Computed values

Within r2SCAN-D4//PBE0-D3(BJ), the gas-phase reaction SiH3(NHtBu) → SiH3 + NHtBu (remark: not checked against measurements) is found to have a bond strength as the dissociation enthalpy at T = 298 K of 370.1 kJ mol⁻¹. gaseous RhO(OH)⁺ (cation of: hydroxooxorhodium) was studied in ωB97M-V//ωB97X-D3(BJ), where its ground state multiplicity M equals 2. *CH₃CH(CH₃)O → *CH₃CHCH₃ + *O on C54-TiSi₂(111) (Si-terminated) was studied in harmonic transition-state theory on optB88-vdW//rev-vdW-DF2 (remark: the same calculation in rev-vdW-DF2 missed its lab check on barriers), where its log10(k1/s⁻¹), forward step, T = 200 °C equals 4.3, its log10(k1/s⁻¹), forward step, T = 300 °C equals 5.9, its log10(k1/s⁻¹), forward step, T = 400 °C equals 7.1 and its log10(k_rev/s⁻¹) at 300 °C, per site at unit coverages equals -0.3. Within DD-RSH-CAM, N-site B in gallium nitride (remark: a further charge may be stable) is found to have a maximum stable charge state of 4 e and a minimum stable charge state of -2 e. *CHNH → *CNH + *H over Ru(101̄5) was studied in rev-vdW-DF2 (remark: not checked against measurements), where its energy change of the surface reaction, each species adsorbed on its own equals -0.61 eV. gaseous MnO2F (name: fluorodioxomanganese) was studied in ωB97M-V//ωB97X-D3(BJ) (remark: a ground state's spin is unsure), where its E(anion//anion) − E(anion//neutral) equals -0.39 eV. An O atom (neighbours Zn at 1.89 Å (which has 5 O), Ga at 1.92 Å (4 O), Zn at 1.97 Å (4 O), In at 2.45 Å (6 O); 3.93 Å from the defect) at an O vacancy (charge +2; the missing O was bonded to 2 In, 1 Ga and 1 Zn; nearest metals In at 2.2 Å, Ga at 2.3 Å, In at 2.3 Å, Zn at 2.9 Å and Zn at 3.4 Å) in amorphous indium gallium zinc oxide with an atomic ratio of In:Ga:Zn = 2:1:3 was studied in HSE06 ΔSCF on r2SCAN geometries (remark: not checked against measurements; a learned potential made the glass; includes a lasting rearrangement of the glass; without the cell's charged background, about 0.2 eV higher per unit of positive charge), where its O 1s chemical shift in binding energy, referenced to the average of all O sites in the defect-free film equals 0.21 eV. Within r2SCAN-D4//ωB97X-D3(BJ), ion-pair production in the gas phase (e + CClI₃ → CClI₂⁺ + I⁻ + e) (remark: not checked against measurements) is found to have a 0 K thermochemical limit for the reaction of 5.95 eV. Within r2SCAN on HSE06 geometries, Si-site Al paired with a C vacancy in 4H-silicon carbide (4H polytype, charge 0, spin 1/2, on the hexagonal site of C and the quasi-cubic site of Si, about Cs symmetry, nucleus: Si with 4 C at 1.88 to 1.89 Å, 3.04 Å from the atom with the most spin, mean of 2 alike) is found to have a spin density integrated over the atom's Voronoi cell of 0.015 electrons. Within r2SCAN, tetragonal (P42/nmc) ZrO2 with Zn on 3.12% of the cation sites and compensating vacancies on 1.56% of the O sites (clamped to the polar phase's (111) plane at -2% biaxial strain, in its own lowest orientation, one quasi-random Zr31ZnO63 cell) (remark: not checked against measurements) is found to have a shortest axis of the pseudocubic unit cell of 5.085 Å, a median of the three pseudocubic lattice parameters of 5.089 Å and a longest pseudocubic lattice parameter of 5.233 Å. Glide on (110) with slip vector 1/2[11̄1] in ruthenium aluminide in Pm3̄m, #221 (2% biaxial compressive strain in the plane) was studied in LDA on r2SCAN geometries (remark: not checked against measurements), where its γ_usf, relaxed parallel as well as perpendicular to the slip plane equals 1020 mJ/m². An O atom (neighbours Zn at 1.88 Å (which has 3 O), Zn at 1.94 Å (4 O), In at 2.03 Å (6 O); 3.02 Å from the defect) at an O vacancy (charge 0; the missing O was bonded to 1 In and 3 Zn; nearest metals Zn at 1.5 Å, Zn at 1.6 Å, In at 2.0 Å, Zn at 3.1 Å and Ga at 3.6 Å) in amorphous indium gallium zinc oxide with an atomic ratio of In:Ga:Zn = 2:1:2 (1 eV smearing, energy calibration from the experimental ZnO peak position) was studied in r2SCAN with half a core hole (remark: such values missed their lab check; a learned potential made the glass), where its O K-edge absorption onset at a cross section of 0.25 Mb equals 531.41 eV, its center of gravity of the O K-edge absorption from 528 to 548 eV equals 538.70 eV, its O K-edge XAS peak position (1st of 5 peaks) equals 533.7 eV, its O K-edge photoabsorption peak location (no. 2 of 5) equals 537.8 eV, its O K-edge absorption peak energy (3rd of 5 peaks) equals 539.3 eV and its E_peak (O K-edge XAS, peak 4 of 5) equals 541.1 eV. MoCl5 adsorbed on a full inhibitor layer of methanesulfonic acid (bound by MeSO3H → CH3SO3* + ½ H2; 6.1 per nm²), less one molecule per cell, on bare W(110) surface (A = 1.48 nm² per cell) was studied in transition-state theory on rev-vdW-DF2//r2SCAN+rVV10 (remark: not checked against measurements; with estimated vibrations), where its Arrhenius parameter Ea of molecular desorption at 400 °C equals 1.79 eV, its log10 of the first-order rate constant for molecular desorption in s⁻¹ at 250 °C equals 1.4, its log10 of the first-order rate constant for molecular desorption in s⁻¹ at 400 °C equals 5.2 and its log10 of the first-order rate constant for molecular desorption in s⁻¹ at 550 °C equals 7.7. Within HSE06-D3(BJ)//r2SCAN+rVV10, the reaction Si-H* + BuSH → Si-SBu* + H2 (BuSH = butanethiol) on Si(100)-(2×1), with one H on each dimer atom (1.18 nm² cell) (remark: r2SCAN+rVV10 missed its lab check on barriers) is found to have an energy barrier with respect to the adsorbed state of 1.72 eV and a ΔETS (vs. separated reactants) of 1.22 eV. Within transition-state theory on optB88-vdW//r2SCAN+rVV10, the reaction [C4H7O2]* + Ru(EtCp)2 → EtCp* + [C4H7O2]Ru(EtCp) (Ru(EtCp)2 = bis(ethylcyclopentadienyl)ruthenium) at a full inhibitor layer of butanoic acid (bound by nPrCOOH + NH2* → C4H7O2* + NH3; 4.3 per nm²) on amorphous Si₃N₄, surface groups: 4.3 NH₂/nm² + 4.3 NH/nm² (in-plane cell area 1.16 nm², pressure of the gas 10 Pa) (remark: not checked against measurements; from a constrained structure, not a true saddle; its edge-sharing tetrahedra may be unusually reactive; one patch of a glass that a learned potential made; the slab has a lower form; with estimated vibrations) is found to have a lg(k/s⁻¹) for the reaction starting from the adsorbed state, 250 °C of -66.6. A vacancy of Si next to interstitial H in Si2N2O in Cmc21 (charge -2, spin 1/2, about C1 symmetry, nucleus: Si with 1 O at 1.62 Å and 3 N at 1.69 to 1.75 Å, 1.69 Å from the atom with the most spin) was studied in HSE06 (remark: the isotropic part lacks core polarization), where its ²⁹Si HFC Axx (principal value of smallest magnitude) equals 31.5 MHz, its ²⁹Si A-tensor principal component of second-largest magnitude equals 36.8 MHz and its ²⁹Si A-tensor eigenvalue of greatest magnitude equals 37.9 MHz.